Computed values

r²SCAN predicts that diffusion of the interstitial C along the coincidence interface of Si-terminated NiSi2(111) with Ti-terminated TiN(111) (matched at 7:12 surface cells, rotated by 10.9°, TiN strained by -2.8% and -2.8%) (remark: this method missed its lab check; an idealized interface) has a defect segregation energy with respect to bulk NiSi₂ (negative = bound) of -2.39 eV.